Formula	Symmetry	Functional	Elastic shear modulus [GPa]	Modulus of elasticity in tension [GPa]
BaY2MgO5	Pnma	r2SCAN+rVV10	77	194
ordered Mg0.8Cd0.2Se	Cmc21	r2SCAN+rVV10	16	44
SrYF5	C2/c	r2SCAN meta-GGA	32	85
Y2CSe	P63/mmc	r2SCAN+rVV10	75	181